DFT results

Sn3GeRuP4 [P1]; LAK (remark: doubtful: it includes the strain energy of another functional's geometry); Ge₄RuP₄–Sn₄RuP₄ mixing energy (P1 endmembers as reference) 32.60 meV atom⁻¹